Q: What does r²SCAN+U give for LiMnPO$_{4}$·H$_{2}$O in No. 33?
A: The net magnetic moment is 0.00 μB per atom.